Simulation summary

Task: estimate the r²SCAN+rVV10 result for TaCl5 adsorbed on hydroxylated monoclinic HfO2(001), with 7.6 bridging OH per nm² (coverage 0.95 per nm², intact).
Answer: shortest Cl_ads–Hf_surf bond distance 2.63 Å, shortest Ta_ads–O_surf bond distance 1.96 Å, shortest H-bond distance r(H···Cl), surface O-H donor 2.08 Å and maximum change in Ta–Cl bond length upon adsorption 0.367 Å